DFT results

β-Si3N4(0001) with 6.0 NH2 and 6.0 NH per nm², then modified (added HF: 1.3 per nm²), recoil ejection of NH3 from the surface, kick along the outward normal to the group NH3 as a whole, which has no covalent bonds to the surface and whose N lies 0.64 Å below the highest atom, 1.50 nm² cell at 0 K by r2SCAN molecular dynamics (remark: not checked against measurements) → outward translational energy of desorbed NH3 (estimated, 0.5454 eV recoil) 0.11 eV, outward translational energy of desorbed NH3 (estimated, 0.909 eV recoil) 0.48 eV